Simulation summary

1. SnCuAgTe3 in No. 11: r²SCAN+rVV10 average QTAIM atomic volume of Ag 20.1 Å³, average QTAIM atomic volume of Cu 14.1 Å³, average QTAIM atomic volume of Sn 23.2 Å³, average QTAIM atomic volume of Te 33.0 Å³